compound, symmetry, functional, result, measured
Lu2OsPt, "Fm-3m, cubic", r2SCAN meta-GGA, mass per unit volume 16.08 g/cm³; energy of cohesion 6.37 eV/atom; DOS at EF 0.256 per eV per atom, -
tin(II) iodide, "Pmmn, orthorhombic", optB86b-vdW, mass per unit volume 5.01 g/cm³; E_hull (compound itself excluded from the hull) 34 meV/atom, SnI2 (C2/m): density 5.28 g/cm³ (298 K)